Calculated properties

DFT-HSE06 gives double perovskite strontium gadolinium tantalate a calculated bandgap energy of 5.30 eV.
DFT-r2SCAN predicts that O20 Sb12 Ti1 (space group I23, no. 197) has a net spin moment of 0.00 μB per atom.
DFT-r2SCAN gives Ba2 Bi1 O6 Sc1 (space group Fm-3m, no. 225) a volume per atom of 14.7 Å3/atom.
r2SCAN+rVV10 gives a (10-1)-oriented Ir2 Pd1 Ru1 Te8 surface (space group P-1, no. 2) an E<sub>surf</sub> of 0.72 J/m^2.
DFT-r2SCAN predicts that a (010)-oriented Cs1 Se8 Zr6 surface (space group Pmm2, no. 25) has an E<sub>surf</sub> of 0.16 J/m^2.
r2SCAN+rVV10 predicts that Ag8 In6 Mg25 Pb1 Te40 (space group P-4, no. 81) has a shear modulus of elasticity of 12 GPa and a Young's modulus E of 34 GPa.
DFT-HSE06 predicts that CuGaSnSeS3 (space group C2/m) has a calculated bandgap energy of 1.36 eV.
DFT-r2SCAN gives Ba13Au14Bi14 (space group P-3) a volume per atom of 33.9 Å3/atom.
DFT-r2SCAN predicts that Hf3 Sb1 Si4 Te1 (space group Cmcm, no. 63) has a shear modulus of elasticity of 75 GPa and a Young's modulus E of 184 GPa.
DFT-r2SCAN predicts that tungstia (WO<sub>3</sub>) (space group Pmn2<sub>1</sub>, no. 31) has a shear modulus of elasticity of 61 GPa and a Young's modulus E of 159 GPa.
DFT-r2SCAN predicts that the (03-32) surface of Mg3Ga2Te4O18 (space group P321) has an E<sub>surf</sub> of 1.45 J/m^2.
DFT-r2SCAN predicts that the (130) surface of Sr2VSbO6 (space group Cmc21) has an IP of 4.53 eV.